First-principles data

1. Al₂Ga₃Sb₂As₃ (Cm, monoclinic): HSE06 (remark: doubtful: it includes the strain energy of another functional's geometry) alloy formation enthalpy from the Cm parent compounds Al₅Sb₂As₃ and Ga₅Sb₂As₃ -5.815 meV/atom